{"formula": "NiRh₃B₂", "sg": "C2/m, monoclinic", "case": "neutral boron-site vacancy (VB) (6-fold site), 36-atom simulation cell", "xc": "DFT (r2SCAN)", "density of states within about 0.4 eV of the Fermi level [states/eV per atom]": 0.656}
{"formula": "Cu₂AgPSe₄ (100) surface", "sg": "I4̄2m, tetragonal", "case": "t_film = 14.3 Å", "xc": "DFT (LDA)", "electron affinity [eV]": 4.59}
{"formula": "Na₂SVO₄F₃", "sg": "P1̄, triclinic", "case": "neutral oxygen-site vacancy (v_O) (site 4 of 4), pure-element reservoirs, 44-atom supercell", "xc": "hybrid DFT (HSE06)", "remark": "doubtful: it includes the strain energy of another functional's geometry", "defect formation energy [eV]": 2.75}
{"formula": "Ni₇Nb₆ mu phase (101̄1) surface", "case": "t_film = 4.1 Å", "xc": "SevenNet-0 (machine-learned potential)", "surface energy [J/m²]": 2.21}
{"formula": "ReMg₇C₁₂", "sg": "Cm, monoclinic", "case": "far configuration", "xc": "HISS", "remark": "doubtful: it includes the strain energy of another functional's geometry", "interaction energy of the pair (negative for attraction) [eV]": -1.627}
{"formula": "Al₃Ni₅ (100) surface", "sg": "Pbam, orthorhombic", "case": "t_film = 9.9 Å", "xc": "DFT (r2SCAN)", "density of states within about 0.2 eV of the Fermi level [states/eV per atom]": 0.539}
{"formula": "TaInBaO₅", "case": "(110) thin film, slab thickness of about 11 Å, indexed in the ordered cell, Ba atoms nearest the surface replaced with Ca", "xc": "hybrid DFT (HSE06)", "ionization potential [eV]": 7.36}
{"formula": "NiIr₂ (001) surface", "sg": "Pnma, orthorhombic", "case": "t_film = 11.8 Å", "xc": "DFT (r2SCAN)", "surface energy [J/m²]": 2.61}
{"formula": "ZnTa2O6", "sg": "C2/m", "xc": "MN12-SX", "computed band gap [eV]": 5.63, "expt.": "ZnTa2O6 (Pbcn): band gap = 4.36 eV"}
{"formula": "ZnAuNb₄C₂", "sg": "P6̄m2, hexagonal", "case": "neutral niobium-site vacancy (VNb) (site 2 of 2), 32-atom simulation cell", "xc": "DFT (r2SCAN)", "density of states within about 0.4 eV of the Fermi level [states/eV per atom]": 0.507}
{"formula": "Ni₄Pt₂Pd₂Co", "sg": "Imm2, orthorhombic", "xc": "LDA (VWN)", "net moment [μB per atom]": 0.66}
{"formula": "IrRuLaB₂", "sg": "I4̄m2, tetragonal", "xc": "DFT (r2SCAN)", "lattice constant a [Å]": 3.949, "lattice constant c [Å]": 10.14}
{"formula": "KIBr₂ (112̄0) surface", "sg": "R3̄m, rhombohedral", "case": "t_film = 7.9 Å", "xc": "vdW-DF-cx", "electron affinity [eV]": 3.84}
{"formula": "SrAuBiSe3", "sg": "P21/m", "case": "(010) surface, 12.2 Å film", "xc": "hybrid DFT (HSE06)", "remark": "doubtful: it includes the strain energy of another functional's geometry", "surface energy [J/m²]": 0.18}
{"formula": "NiCoSi (001) surface", "sg": "Pnma, orthorhombic", "case": "t_film = 3.5 Å", "xc": "DFT (PBEsol)", "density of states within about 0.2 eV of the Fermi level [states/eV per atom]": 1.333, "spin polarisation near the Fermi level [%]": -70.59, "largest spin moment on one atom [μB]": 0.724}
{"formula": "VCl₂I", "sg": "Amm2, orthorhombic", "case": "neutral iodine interstitial (Iᵢ), pure-element reservoirs, 32-atom supercell", "xc": "HSE06+D3(BJ)", "remark": "doubtful: it includes the strain energy of another functional's geometry", "defect formation energy [eV]": 1.47}
{"formula": "BaRh2GaAs", "sg": "I4mm", "case": "Pb substituting for As, 1 in 5", "xc": "PET-OMat-S (machine-learned potential)", "substitution energy [eV]": 1.50}
{"formula": "ordered InTe₀.₇₅S₀.₂₅", "sg": "Pm, monoclinic", "xc": "DFT (PBEsol)", "remark": "doubtful: the cell and its end members may not have kept one structure", "energy of mixing from InS and InTe in the Pnnm structure [meV/atom]": 30.56}
{"formula": "Al₂IrLa", "sg": "R3m, rhombohedral", "xc": "HISS+SOC", "density of states within about 0.2 eV of the Fermi level [states/eV per atom]": 0.547, "mean Fermi velocity [10⁵ m/s]": 4.453}
{"formula": "ZrHf₅C₃N₃", "sg": "Amm2, orthorhombic", "xc": "vdW-DF-cx", "density of states within about 0.4 eV of the Fermi level [states/eV per atom]": 0.226}
{"formula": "RaHN", "sg": "I4mm, tetragonal", "case": "neutral hydrogen interstitial (Hᵢ), 24-atom simulation cell", "xc": "DFT (r2SCAN)", "net spin moment of the cell [μB]": 1, "largest spin moment on one atom [μB]": 0.231}
{"formula": "HgMnC₄N₄Se₄", "sg": "P1, triclinic", "case": "selenium-site phosphorus (PSe), site fraction 1/8", "xc": "AK13", "largest spin moment on one atom [μB]": 4.505}
{"formula": "stannite-type SnHgCu₂Te₄", "case": "copper-site palladium (PdCu), site fraction 1/8", "xc": "DFT (r2SCAN)", "lattice constant a [Å]": 6.267, "lattice constant c [Å]": 12.45, "mean distance from the doped site to its 4 nearest neighbours [Å]": 2.632, "change in volume per atom [%]": 0.414}
{"formula": "RbNaMgO2", "case": "(001) film, about 9 Å thick (on the ordered crystal's own axes)", "xc": "HSEsol+SOC", "ionization potential [eV]": 4.27}
{"formula": "Ga₂CuV", "sg": "P4/mmm, tetragonal", "case": "copper-site silver (Ag_Cu), site fraction 1/8", "xc": "hybrid DFT (HSE06)", "density of states within about 0.4 eV of the Fermi level [states/eV per atom]": 0.235}
{"formula": "In5Al3N8", "sg": "Pm", "case": "neutral In vacancy (site 1 of 4), 32-atom cell", "xc": "hybrid DFT (HSE06)", "mean outward shift of the defect site's first shell of neighbours [Å]": 0.162, "largest shift of a host atom [Å]": 0.320}
{"formula": "Ga₂ZnMgSr", "sg": "I4̄m2, tetragonal", "case": "gallium-site lithium (LiGa), site fraction 1/10", "xc": "DFT (PBEsol)", "substitution energy [eV]": 1.00}
{"formula": "ordered CoGe₁.₅Si₀.₅", "sg": "Aem2, orthorhombic", "xc": "DFT (r2SCAN)", "lattice constant a [Å]": 5.529, "lattice constant b [Å]": 10.73, "lattice constant c [Å]": 5.515, "density [g/cm³]": 7.388, "mean distance to the nearest neighbour [Å]": 2.403, "mean distance from Si to its 11 nearest neighbours [Å]": 2.652}
{"formula": "Zn₄SeTe₂S", "sg": "Cm, monoclinic", "xc": "BEEF-vdW", "volume [Å³ per atom]": 26.1}
{"formula": "CoScH₃ (100) surface", "sg": "Cmcm, orthorhombic", "case": "t_film = 6.9 Å", "xc": "hybrid DFT (HSE06)", "computed smallest direct gap [eV]": 0.678}
{"formula": "AgAu₂SrGe (100) surface", "sg": "Imm2, orthorhombic", "case": "t_film = 8.8 Å", "xc": "AM05", "remark": "doubtful: it includes the strain energy of another functional's geometry", "surface energy [J/m²]": 0.94}
{"formula": "rhombohedral AlBiO₃", "case": "aluminum-site gold (AuAl), site fraction 1/8", "xc": "r²SCAN+D3(BJ)", "net spin moment of the cell [μB]": 2, "largest spin moment on one atom [μB]": 0.919}